{"compound": "InGe2TaO8", "space_group": "I-4m2", "method": "r²SCAN", "bulk modulus [GPa]": 222}